{"formula": "3C-SiC", "sg": "F-43m", "case": "Ge on C's site, neutral, 1e20 defects/cm³", "xc": "r2SCAN + T-matrix and Boltzmann transport", "remark": "this method missed its lab check", "defect contribution to the mean phonon scattering rate at 2 THz [ns⁻¹]": 0.46, "defect contribution to the mean phonon scattering rate at 3 THz [ns⁻¹]": 3.7, "defect contribution to the mean phonon scattering rate at 4 THz [ns⁻¹]": 28, "defect contribution to the mean phonon scattering rate at 6 THz [ns⁻¹]": 270, "defect contribution to the mean phonon scattering rate at 8 THz [ns⁻¹]": 110, "defect contribution to the mean phonon scattering rate at 12 THz [ns⁻¹]": 94}